DFT results

compound, system, theory, remark, result
gaseous BMe2Br, name: bromodimethylborane, B2GP-PLYP-D3(BJ)//ωB97X-D3(BJ), -, vertical IP 10.23 eV; adiabatic ionization potential 10.04 eV
"Al(NMe2)3 adsorbed on Si0.5Ge0.5(100)-(2×1), with one H on each dimer atom", "coverage 0.82 per nm², reacted: 1 of its N on 1 Si, its Al on 1 Ge, inserted into a surface bond, and in the surface 1 Ge-Si bond opened", r2SCAN+rVV10, "not checked against measurements; one random arrangement of the alloy; counts from the monomer, though the vapour can be largely dimers; other products may be lower", "adsorption energy with surface reaction, referenced to the gas-phase molecule (exothermic negative) -0.98 eV"